Computed values

At the r²SCAN with spin-orbit coupling level, orthorhombic stannous telluride (SnTe) [Cmcm] shows a signed inversion gap at the r2SCAN level (positive if normal, negative if inverted) of 1.27 eV.